DFT results

When Ge2H6O2S (Cmcm, no. 63) (-1.5% strain applied along the [010] axis) is calculated with GW (G₀W₀@HSE06), the theoretical direct gap E_g,dir is 5.757 eV.
When CsRbCu2H4 (F-43m) is calculated with HSE, the theoretical direct gap E_g,dir is 3.563 eV and the hole eff. mass (directional harmonic avg.) is 0.892 m_e.
When a sheet of Pb2SSe (+1.6% biaxial strain in its plane) is calculated with HSEsol, the theoretical direct gap E_g,dir is 1.924 eV.
We ran GGA-PBEsol on In2CS (P-4m2) and found that its theoretical direct gap E_g,dir is 0.429 eV.
We ran evGW@r²SCAN on C10H2F4O2S (P-1, no. 2) and found that its theoretical direct gap E_g,dir is 6.282 eV.
When Cs4RbCuSb2 (R-3m, no. 166) is calculated with GLLB-SC, the theoretical direct gap E_g,dir is 2.568 eV.
We ran DSH on KSeO4 (P-1, no. 2) (+2.25% strain along the [100] axis, no transverse cell relaxation) and found that its theoretical direct gap E_g,dir is 9.160 eV.
When unstrained LuVO4 (I41/amd) is measured, the band gap is 3.8 eV (single crystal). We ran HSE on scheelite-type lutetium vanadate (I41/a, no. 88) ((001)-plane biaxial strain: +0.8%) and found that its theoretical direct gap E_g,dir is 4.281 eV, its hole eff. mass (directional harmonic avg.) is 2.311 m_e, its strain-induced change in total energy is 1.294 meV atom⁻¹ and its average of the two in-plane principal stresses (tension taken as positive) is 2.352 GPa.
We ran M08-HX on B6P5As (Cm, no. 8) (shear strain of +1.12% between the [001] and [010] directions) and found that its theoretical direct gap E_g,dir is 4.251 eV.
We ran N12 on AgCd2AlSe4 (Cm, no. 8) (+3% strain applied along the [100] axis) and found that its theoretical direct gap E_g,dir is 0.218 eV.
When C12H12S4 (P21/c, no. 14) (P = 4 GPa) is calculated with HSE06+D3(BJ) (remark: doubtful: the cell isn't fully relaxed), the theoretical direct gap E_g,dir is 1.927 eV and the hole eff. mass (directional harmonic avg.) is 0.615 m_e.
We ran evGW0@r²SCAN on Ba2LaTaO6 (R-3, no. 148) and found that its theoretical direct gap E_g,dir is 5.606 eV.
When a free-standing 2D crystal of GaB3N2P2 (uniaxially strained in-plane by +1%, normal to a shortest lattice vector) is calculated with HSEsol, the theoretical direct gap E_g,dir is 3.075 eV.
We ran B3LYP on C2H4As4 (Cc) and found that its theoretical direct gap E_g,dir is 2.896 eV.
When Ba2CdWO6 (Fm-3m, no. 225) (lattice fixed to that of Ba2MnWO6) is calculated with HSE, the theoretical direct gap E_g,dir is 4.243 eV.
We ran WC on ordered Ba0.5Sr0.5In2O4 (P-31m, no. 162) and found that its theoretical direct gap E_g,dir is 1.218 eV.